β-Si3N4(0001) (6.0 NH2/nm², 6.0 NH/nm²), surface N atom (bonded to 2 H and Si, and to Zr of the adsorbate; 0.1 Å above the adsorbate-free surface's top heavy atom) beside the adsorbed product of the step N-Zr(NMe2)3* + NH3 → N-Zr(NH2)(NMe2)2* + HNMe2 (earlier: Zr(NMe2)4 binds at N-H and loses NMe2 as HNMe2), coverage 0.67 per nm²
functional: r2SCAN on r2SCAN+rVV10 geometries
remark: the product may have lower forms
Bader charge of N (ground state): -1.61 e
Bader charge of N (with the core hole, counting its charge): -1.44 e